Simulation summary

Ti solute atom at the Σ9 (114) symmetric tilt grain boundary about the [11̄0] axis in body-centred cubic Mo, solute swapped for a Mo atom 2.6 Å from the plane of the boundary, one per 0.84 nm² of boundary area by r²SCAN (remark: this method missed its lab check) => impurity segregation energy with respect to the substitutional position in bulk Mo (negative = attractive) 0.10 eV
Ti at the coincidence interface of Mo(110) with N-terminated TiN(111), substituting on the most open Mo site, one solute atom per 0.98 nm², matched at 14:13 surface cells, rotated by 0.8°, TiN strained by 0.2% and -2.7% by r²SCAN (remark: not checked against measurements; an idealized interface, with no sites tried inside the TiN) => impurity segregation energy with respect to the substitutional position in bulk Mo (negative = attractive) 0.11 eV